Crystal  Case  Method  Remark  Result
InGaZnO4 (amorphous, low density, 5.53 g/cm³)  O atom (neighbours Ga at 1.82 Å (which has 4 O), Zn at 1.98 Å (5 O), In at 2.14 Å (4 O); 2.4 Å from the defect) at an O vacancy (charge 0; the missing O was bonded to 1 In and 2 Ga; nearest metals Ga at 1.6 Å, In at 1.7 Å, Ga at 2.5 Å, Zn at 3.0 Å and Ga at 3.5 Å)  HSE06 on r²SCAN geometries  such values missed their lab check; a learned potential made the glass  C_Q(¹⁷O) 5.51 MHz; EFG asymmetry parameter η 0.36
bare Si(100), with buckled dimers (p(2×2))  one impact of a neutral 50 eV Ar atom, incident along the normal, aimed at a point 0.1 Å from the highest Si atom, on a line that passes 0.10 Å from Si at the top and 1.82 Å from Si 1.4 Å below the top, slab at 0 K, depths below the host's highest atom, negative above it  r²SCAN molecular dynamics  one trajectory, not a mean  slab KE at t = 0.8 fs 0.00 eV; slab KE at t = 5 fs 0.00 eV; slab KE at t = 9.2 fs 0.01 eV; slab KE at t = 13.5 fs 0.16 eV; slab KE at t = 18.1 fs 6.70 eV; slab KE at t = 19.2 fs 13.54 eV
(0001) surface of β-Si3N4 bearing 6.0 NH2 and 6.0 NH per square nanometer  gain peak (mostly the bend of NH bonded to two Si) in the infrared difference spectrum (after less before, reacting groups only, field normal to the surface, 20 cm-1 line width) of the step N-H* + MoCl5 → N-MoCl4* + HCl, 1.5 nm² supercell  r²SCAN+rVV10  such values missed their lab check in r2SCAN+rVV10; the product may have lower forms  harmonic frequency ω 1180 1/cm
tetragonal (P42/nmc) Hf0.5Zr0.5O2:Y with Y at a cation-site fraction of 12.5% and compensating V_O at an O-site fraction of 3.12%  ε_xx = ε_yy = 0% referred to the polar phase's (001) plane, this phase's own lowest-energy orientation, one SQS realization, Hf14Zr14Y4O62  r²SCAN+rVV10  the tetragonal cell is distorted, and is tetragonal only on average  effective number of nearest neighbors of O 3.4; mean O bond length 2.157 angstrom
Mg in the symmetric tilt Σ3(111)/[1-10] GB of fcc Cu  lowest-energy site, one solute atom per 0.66 nm²  DFT (r2SCAN)  -  shortest Mg-Cu distance from the solute 2.57 angstrom; net Bader charge of the Mg solute 1.59 e; Mg solute Voronoi volume 12.2 Å³
H⁻ formation from gas-phase SH⁻ by S atom loss  -  ωB97M-V//ωB97X-D3(BJ)  not checked against measurements  ΔE of dissociation at 0 K 5.18 eV
H substituting for S in free-standing monolayer 1T-PtS2  -  hybrid DFT (HSE06)  may be a broken-symmetry spin state; such sites, shapes and spins missed their lab check  total spin magnetization for charge state -1 0.0 μ_B
isolated Cd⁰–Te⁰ atom pair  lowest electronic state found, unrestricted calculation  scalar-relativistic r²SCAN  -  S² expectation value at an internuclear distance of 0.8 Å 2.01; S² expectation value at an internuclear distance of 0.9 Å 0.57; S² expectation value at an internuclear distance of 1 Å 0.00; S² expectation value at an internuclear distance of 1.1 Å 0.00; S² expectation value at an internuclear distance of 1.2 Å 0.00; S² expectation value at an internuclear distance of 1.3 Å 0.00
tetragonal P4mm BaTiO3(001) ferroelectric capacitor with Pd(001) electrodes under short-circuit boundary conditions  16 cation planes thick, ending in TiO2 below and BaO above, fcc Pd strained to fit the film, abrupt single-domain model, polarized toward the top interface, reached by spontaneous reversal from the opposite polarity, planes counted from the interface that the polarization points away from  r²SCAN+rVV10  not checked against measurements  out-of-plane polar displacement of cations relative to anions in cation layer 7 0.15 angstrom; out-of-plane polar displacement of cations relative to anions in cation layer 8 0.13 angstrom; out-of-plane polar displacement of cations relative to anions in cation layer 9 0.15 angstrom; out-of-plane polar displacement of cations relative to anions in cation layer 10 0.13 angstrom; out-of-plane polar displacement of cations relative to anions in cation layer 11 0.15 angstrom; out-of-plane polar displacement of cations relative to anions in cation layer 12 0.13 angstrom
conversion of adsorbed Ti(NH3)Br to adsorbed Ti(HBr)(NH2) on the N/Ti-terminated TiN(100) surface  -  rev-vdW-DF2  a lower path, on which other bonds change too, may exist  d(N–H) at the transition state for the bond being cleaved 2.37 angstrom; r(Br···H) of the newly forming bond in the transition structure 1.49 angstrom; abs(ν_imag) at the TS, rigid slab 471 1/cm; net Bader charge of the adsorbate at the transition state 0.61 e; ΔE_ZPE‡ for the forward reaction -0.19 eV
bare RuAl(110)  C atom (in C2H6Al; bonded to 3 H and Al, and to Ru of the surface) of reacted AlHMe2 (split into C2H6Al (on Ru) and H (on Ru)), coverage 1.00 per nm²  PBEsol ΔSCF on r²SCAN+rVV10 geometries  not checked against measurements; other products may be lower  core-level C 1s binding-energy shift (relative to C bonded to 3 H and Al in gaseous AlHMe2, after adding the adsorbate-free surface's work function) -1.31 eV
Sc(CH3C(CH2)CH3)Cp2 adsorbed on Al/Sc-terminated Al3Sc(111)  -  optB88-vdW//rev-vdW-DF2  the same calculation in rev-vdW-DF2 missed its lab check; some starts fell apart, so it may be short-lived  reaction energy of formation from solid scandium, gaseous CH4 and gaseous H2 11.00 eV